crystal & symmetry & theory & atomic volume [A^3/atom] \\
\hline
Sc3VCo4 & P4/mmm, #123 & PBEsol & 13.8 \\